[r2SCAN+rVV10] clean Mo(110), full inhibitor layer of pentanenitrile (bound by BuCN → C5H8N* + ½ H2), inhibitor coverage 2.6 nm⁻² (molecules), 1.54 nm² cell (remark: this method missed its lab check on layers' densities and losses): average reaction energy per molecule = -3.09 eV, adsorption reaction energy of the weakest-bound molecule in the layer (negative = exothermic) = -2.56 eV